Calculated properties

crystal & system & method & remark & result \\
\hline
amorphous SiO2 with 4.1 OH per nm² & reaction [C2H3O2]* + Ru(PhEt)(Et-chd) → [C2H3O2]Ru(PhEt)* + Et-chd (Ru(PhEt)(Et-chd) = (1-ethyl-1,4-cyclohexadiene)(ethylbenzene)ruthenium) at a full inhibitor layer of acetic acid (bound by AcOH + OH* → C2H3O2* + H2O; 3.4 per nm²), 1.45 nm² cell, gas at 10 Pa & transition-state theory on HSE06-D3(BJ)//r2SCAN+rVV10 & not checked against measurements; from a constrained structure, not a true saddle; one patch of a glass that a learned potential made; the products lie above the transition state; the slab has a lower form; with estimated vibrations & log10 of the net rate per site in s⁻¹ at 150 °C, ignoring competing reactions -24.5; log10 of the net rate per site in s⁻¹ at 250 °C, ignoring competing reactions -19.2; log10 of the net rate per site in s⁻¹ at 350 °C, ignoring competing reactions -16.1 \\
single Ru adatom on the W(110) surface whose outermost layer is one-quarter Sn & - & r2SCAN+rVV10 & the added element's arrangement is assumed & ΔE$_{ex}$ (exchange with a surface atom) -1.175 eV \\
Al(hfac)(CH3)2 adsorbed on Ru(0001) & hfac: hexafluoroacetylacetonate & rev-vdW-DF2 & some starts fell apart, so it may be short-lived & change in zero-point vibrational energy (ZPVE) upon adsorption -0.06 eV; total net Bader charge summed over the adsorbate atoms -1.06 e; ΔΦ$_{ads}$ at an area of 1.59 nm² per adsorbate -0.08 eV; ω$_{max}$ of the adsorbate (harmonic) 3050 cm⁻¹ \\
cubic diamond (carbon) & O–vacancy pair (Va$_{\mathrm{C}}$–O$_{\mathrm{C}}$), charge -2, spin 1, about Cs symmetry, nucleus: C with 4 C at 1.54 to 1.56 Å, 4.42 Å from the atom with the most spin, mean of 2 alike & PBEsol on HSE06 geometries & - & ¹³C isotropic hyperfine parameter a$_{iso}$ 13.4 MHz; ¹³C anisotropic hyperfine parameter b (A∥ = a + 2b) 1.83 MHz; spin-up minus spin-down electron count in the atom's Voronoi cell 0.029 electrons \\
H interstitial defect in a low-density amorphous InGaZnO$_{4}$ network (5.24 g cm⁻³) & OH species in charge state +1, O–Ga bond length 1.88 Å, O–In bond length 2.17 Å, nonbonded H···O 2.0 Å to the next O & r2SCAN & a learned potential made the glass; this method's wavenumbers just missed their lab check & harmonic wavenumber of the O–H stretching mode 3516 cm⁻¹; O-H bond length 0.977 Å; Bader charge of H 0.60 e \\
free-standing (100) slab of nonpolar orthorhombic (Pbcn) Hf$_{0.5}$Zr$_{0.5}$O$_{2}$ with 6 cation layers & Miller indices referred to a 4.9 × 5.7 × 5.2 Å cell, alternating Hf and Zr planes, 2 H$_{2}$O adsorbed per 30 Å² cell on each surface & PBEsol on r2SCAN+rVV10 geometries & the same calculation in r2SCAN+rVV10 missed its lab check & surface energy per unit area (mean of both faces, relative to the crystal and free H2O at 0 K) -0.11 J/m²; ΔE per adsorbed H$_{2}$O with respect to the clean film (negative when adsorption is favored) -1.822 eV \\
amorphous InGaZnO_x (In/Ga/Zn molar ratio 1/3/2) & Ga atom (neighbours O at 1.83, 1.85, 1.97 and 2.23 Å; H at 1.56 Å; nearest metal Zn at 3.02 Å; 1.56 Å from the defect) at an O vacancy holding two H (charge 0; as two H on metals; the missing O was bonded to 2 Ga and 1 Zn; nearest metals Ga at 1.9 Å, Ga at 2.0 Å, Zn at 2.2 Å, Ga at 3.1 Å and Ga at 3.2 Å) & r2SCAN & such values missed their lab check; a learned potential made the glass & quadrupole interaction constant C_Q of the ⁷¹Ga nucleus 26.3 MHz; EFG tensor asymmetry 0.80 \\
O vacancy near the amorphous SiO$_{2}$/amorphous InGaZnO$_{4}$ interface (model 2) & 1.8 Å into the amorphous SiO2 from interface 1, total charge 0, reaction: Si-Si + HCl → Si-Cl + H-Si & r2SCAN & one path at one site in one model; may include a change elsewhere in the stack; not checked against measurements & initial-state energy relative to the isolated neutral site and gas-phase HCl 0.82 eV; ΔE$_{TS}$ vs. neutral site + HCl(g) 1.15 eV; energy of the reaction-path end point relative to the neutral site and HCl at infinite separation -2.42 eV \\